We ran r2SCAN+rVV10 on the (110) surface plane of α-Se4N4 and found that its surface energy is 0.21 J/m².
We ran r²SCAN on the (001) surface plane of Cu3Ta4O12 (copper tantalum oxide) (C2/m) (remark: may be polar) and found that its surface energy is 1.11 J/m².
We ran r²SCAN on the (100) surface of Mg2Ni3Pt (Cmcm) and found that its surface energy is 1.74 J/m².
We ran r²SCAN on the (02-21) surface plane of Mg13InTe7Se7 (R3) and found that its surface energy is 0.50 J/m².
When the (110) surface plane of intermetallic Pt6CuGa (Fm-3m) is calculated with r²SCAN, the surface energy is 1.81 J/m².
We ran PBEsol on the (103) surface plane of intermetallic CaCu3Ga (I4mm) and found that its surface energy is 0.95 J/m².
When the (201) surface plane of ordered TiFe2Sn0.5Si0.5 (P4/mmm) is calculated with r²SCAN (remark: may be polar), the surface energy is 2.31 J/m².
We ran r2SCAN+U+rVV10 on the (100) surface plane of VO[BO2F(OH)] (P212121) and found that its surface energy is 0.18 J/m².
We ran r²SCAN on the (103) surface plane of Ag16Ga8AlB7O32 (I-4) (remark: may be polar) and found that its surface energy is 1.08 J/m².
When the (023) surface plane of LuHf2O4N (Cmcm) is calculated with r²SCAN, the surface energy is 1.37 J/m².
We ran r²SCAN on the (20-1) surface plane of SmEr3S6 (samarium erbium sulfide) (P21/m) and found that its surface energy is 0.79 J/m².
When the (10-11) surface plane of intermetallic Ti2FeAl3 (R-3m) is calculated with r²SCAN, the surface energy is 1.74 J/m².
We ran PBEsol on the (111) surface plane of L12 HfAl3 (Pm-3m) and found that its surface energy is 1.16 J/m².
We ran r²SCAN on the (117) surface plane of Sc2W5B7 (scandium tungsten boride) (Cmcm) and found that its surface energy is 2.71 J/m².
We ran r2SCAN+rVV10 on the (101) surface plane of intermetallic Zr15Ag2Hg2Sn (P42/m) and found that its surface energy is 2.05 J/m².
We ran r²SCAN on the (100) surface of Ta3NbW2Re4 (I4/mmm) and found that its surface energy is 3.35 J/m².
When the (130) surface plane of CrAlSb2 (chromium aluminum antimonide) (Imm2) is calculated with r2SCAN+rVV10, the surface energy is 0.93 J/m².
We ran r²SCAN on the (100) surface plane of ordered CsSr0.5Ca0.5I3 (P21/c) and found that its surface energy is 0.19 J/m².
When the (100) surface plane of Sr3NTe (Pm-3m) is calculated with PBEsol, the surface energy is 0.27 J/m².
When the (12-30) surface plane of W(N3)6 (P-3) is calculated with r2SCAN+rVV10 (remark: perhaps lowered by a distortion), the surface energy is 0.12 J/m².
We ran r2SCAN+U on the (010) surface plane of Ti3Sn8TaO16 (titanium tin tantalum oxide) (C222) and found that its surface energy is 0.28 J/m².
When the (31-2) surface plane of Mn4ScN5 (manganese scandium nitride) (C2/m) is calculated with r²SCAN, the surface energy is 0.92 J/m².
When the (101) surface plane of CaTe2O5 (Pbcn) is calculated with r²SCAN, the surface energy is 0.43 J/m².
When the (100) surface plane of intermetallic Mg3Ni2 (P21/m) (NSP calculation) is calculated with r²SCAN, the surface energy is 0.83 J/m².